compound, case, functional, remark, Sc 2p binding energy shift relative to defect-free bulk in the initial-state approximation (single atom 1.7 Å from the defect centre) [eV], "initial-state chemical shift of the Sc 2p binding energy with respect to the defect-free host, averaged over 2 atoms located 2.8 Å from the center of the defect [eV]", Sc 2p binding energy shift relative to defect-free bulk in the initial-state approximation (single atom 2.9 Å from the defect centre) [eV], Sc 2p binding energy shift relative to defect-free bulk in the initial-state approximation (single atom 3.0 Å from the defect centre) [eV], "initial-state chemical shift of the Sc 2p binding energy with respect to the defect-free host, averaged over 2 atoms located 3.5 Å from the center of the defect [eV]"
C-type Sc2O3, "vacancy–N defect pair (V_O–N_O), charge +1", r²SCAN, "such values missed their lab check, which had only other elements", -0.58, -0.19, 0.29, 0.28, 0.08